DFT results

Compound	Symmetry	System	Method	Remark	Result
BaZrO3	I4/mcm	+6.75% shear strain between [100] and [001]	PET-OMat-S (machine-learned potential)	doubtful	energy relative to the unstrained cell 18.19 meV/atom; shear stress 5.696 GPa
Zn2Hg2SSe3	P3m1	+2.4% biaxial strain in the (0001) plane, other dimensions held	LDA	-	energy relative to the unstrained cell 12.81 meV/atom; mean in-plane stress, positive in tension 3.456 GPa
CuAl2-type AgIn2	-	+1.5% uniaxial strain along [001], other dimensions held	PBEsol	doubtful: the k-mesh, or the interpolation on it, may be too coarse	energy relative to the unstrained cell 0.796 meV/atom; uniaxial stress, positive in tension 1.437 GPa
L11 PtCu	R-3m	-0.8% biaxial strain in the (10-10) plane	EAM (force field)	-	energy relative to the unstrained cell 1.145 meV/atom; mean in-plane stress, positive in tension -1.798 GPa
Ti2W5	C2/m	+1.6% uniaxial strain along [010], other dimensions held	EAM (force field)	-	energy relative to the unstrained cell 4.885 meV/atom; uniaxial stress, positive in tension 5.899 GPa
Li3PSe4	Pmn2_1	-2.4% biaxial strain in the (010) plane, other dimensions held	PBEsol	doubtful: two programs disagree under PBEsol	energy relative to the unstrained cell 5.114 meV/atom
rhodochrosite (MnCO3)	R-3c	+2% uniaxial strain along [0001], other dimensions held	MACE-MPA-0 (machine-learned potential)	-	energy relative to the unstrained cell 1.745 meV/atom; uniaxial stress, positive in tension 2.486 GPa
Cs2AuBi	Cmcm	-1.5% biaxial strain in the (001) plane	PBEsol	-	energy relative to the unstrained cell 1.668 meV/atom; mean in-plane stress, positive in tension -0.424 GPa
In4NAs2Sb	R3m	-3% uniaxial strain along [0001], other dimensions held	PET-OMat-S (machine-learned potential)	-	energy relative to the unstrained cell 8.344 meV/atom; uniaxial stress, positive in tension -3.270 GPa
In5GaP6	P3m1	-2% biaxial strain in the (0001) plane	r2SCAN	-	energy relative to the unstrained cell 10.14 meV/atom; mean in-plane stress, positive in tension -3.277 GPa
Sn2Sb2Te3S2	Cm	-3% biaxial strain in the (100) plane	PBEsol	doubtful	energy relative to the unstrained cell 19.28 meV/atom
Sr4ZnCdSi4O2S12	P-4	+3% uniaxial strain along [100]	MACE-MPA-0 (machine-learned potential)	-	energy relative to the unstrained cell 3.586 meV/atom; uniaxial stress, positive in tension 1.624 GPa
In3Ga3P2As4	P3m1	+0.8% biaxial strain in the (11-20) plane	PBEsol	-	energy relative to the unstrained cell 1.005 meV/atom; mean in-plane stress, positive in tension 0.953 GPa
AlAgF6	R-3	-3% uniaxial strain along [0001]	r2SCAN	-	energy relative to the unstrained cell 2.535 meV/atom; uniaxial stress, positive in tension -1.966 GPa
Sn3Ge2Si7	Cm	+1.2% uniaxial strain along [001]	PET-OMat-S (machine-learned potential)	-	energy relative to the unstrained cell 0.736 meV/atom; uniaxial stress, positive in tension 0.856 GPa
AgCuHgSnTe4	I-4	-1.5% uniaxial strain along [100]	SevenNet-0 (machine-learned potential)	-	energy relative to the unstrained cell 0.384 meV/atom; uniaxial stress, positive in tension -0.243 GPa
CuInSn6	R-3	-3.6% uniaxial strain along [1-100], other dimensions held	PBEsol	doubtful	energy relative to the unstrained cell 8.615 meV/atom
Ga3Al4P6As	R3m	+3.6% biaxial strain in the (0001) plane	MACE-MPA-0 (machine-learned potential)	-	energy relative to the unstrained cell 29.80 meV/atom; mean in-plane stress, positive in tension 5.962 GPa
ZnTe	P6_422	-3.6% biaxial strain in the (11-20) plane	PET-MAD-S 1.6 (machine-learned potential)	-	energy relative to the unstrained cell 22.95 meV/atom; mean in-plane stress, positive in tension -3.973 GPa
TiS3	P2_1/m	+4.5% shear strain between [010] and [001]	MACE-MPA-0+D3(BJ) (machine-learned potential)	doubtful	energy relative to the unstrained cell 2.960 meV/atom; shear stress 1.308 GPa
MgScAl6	P4/mmm	+1% biaxial strain in the (001) plane	MS-B86bl	doubtful	energy relative to the unstrained cell 2.575 meV/atom
Ge6S3Se2Te	Cm	-1.2% biaxial strain in the (001) plane	PBEsol	-	energy relative to the unstrained cell 2.562 meV/atom; mean in-plane stress, positive in tension -1.467 GPa